{"compound": "ZrTiTaN3", "space_group": "#164", "system": "P-3m1 configuration, 0% heteroatomic pairs", "method": "DFT-PBEsol", "calculated band gap [eV]": 0.00}
{"compound": "K2BiSbF12", "space_group": "#65", "system": "uniaxial [100] strain of +1.5%", "method": "PBE+D3(BJ)", "calculated band gap [eV]": 3.37}
{"compound": "carbon dioxide", "space_group": "#154", "system": "P = 10 GPa", "method": "GW (G₀W₀@PBEsol)", "calculated band gap [eV]": 9.23}
{"compound": "Hf4TiC5", "space_group": "#71", "system": "+0.8% (100) biaxial strain", "method": "DFT-r2SCAN", "calculated band gap [eV]": 0.00}
{"compound": "β-TaNO", "system": "-0.8% (010) biaxial strain", "method": "HSE06@PBE", "calculated band gap [eV]": 3.20, "experiment": "unstrained TaNO (P21/c): band gap = 2.5 eV"}
{"compound": "copper(I) iodide", "space_group": "#156", "system": "+2% (0001) biaxial strain", "method": "HSE03", "calculated band gap [eV]": 2.76, "experiment": "unstrained CuI (sphalerite, F-43m): band gap = 3.06 eV (298 K)"}
{"compound": "InGa5N6", "space_group": "Cm", "method": "PBE0@PBE", "calculated band gap [eV]": 3.10}
{"compound": "La2Al3In", "space_group": "#25", "system": "+1% (001) biaxial strain", "method": "DFT-r2SCAN", "calculated band gap [eV]": 0.00}